Simulation summary

We ran HSEsol on alabandite (MnS) (at 3 GPa) (remark: not the ground state) and found that its net magnetic moment μ is 2.48 μ_B/atom.

When Ag$_2$CoAl (space group #156) (at 2.5 GPa) is calculated with LAK, the net magnetic moment μ is 0.41 μ_B/atom.

When LuCo$_2$B (space group #180) is calculated with DFT (PBE), the net magnetic moment μ is 0.00 μ_B/atom.

We ran PBE+D3(BJ) on Fe2SeTe (space group P4/nmm) and found that its net magnetic moment μ is 0.93 μ_B/atom.

We ran WC on NiO (space group P42/mnm) (on the lattice of ZnO) and found that its net magnetic moment μ is 0.97 μ_B/atom.

We ran WC on MnFePtNi (space group #47) (+0.8% uniaxial strain along [100]) and found that its net magnetic moment μ is 1.75 μ_B/atom.

We ran DFT (PBE) on Fe$_2$IrNi$_5$ (space group #139) (at 4 GPa) and found that its net magnetic moment μ is 1.21 μ_B/atom.

When Zn2Ni3O5 (space group R-3m) (spins ferromagnetic) is calculated with DFT (PBE), the net magnetic moment μ is 0.60 μ_B/atom.